Computed values

Task: estimate the ωB97X-D3(BJ) result for gaseous [(LiH)2]⁺ (doublet, cation of: lithium hydride dimer).
Answer: vibrational wavenumber in the harmonic approximation (mode 1 out of 6, lowest first) 334 cm⁻¹, vibrational wavenumber in the harmonic approximation (mode 2 out of 6, lowest first) 420 cm⁻¹, vibrational wavenumber in the harmonic approximation (mode 3 out of 6, lowest first) 465 cm⁻¹, vibrational wavenumber in the harmonic approximation (mode 4 out of 6, lowest first) 971 cm⁻¹, vibrational wavenumber in the harmonic approximation (mode 5 out of 6, lowest first) 1107 cm⁻¹ and vibrational wavenumber in the harmonic approximation (mode 6 out of 6, lowest first) 1179 cm⁻¹

Q: What does DFT (PBEsol) give for the band of the bend of SiH bonded to Ge and two Si (2 modes per cell) at the reacting site after the step H* + H* → H2(g) (at two bonded surface atoms (Ge-H and Ge-H)) on H-covered Si(110) surface (1.3 nm² surface cell) (remark: the product may have lower forms)?
A: The harmonic freq. (intensity-weighted avg.) is 582 cm⁻¹.